Simulation summary

Formula	Method	Areal binding energy [meV/Å²]	Interlayer spacing [angstrom]	Interlayer dipole step [eV]
WTeSe/PtSTe van der Waals heterostructure	r²SCAN+rVV10	16.08	3.672	0.073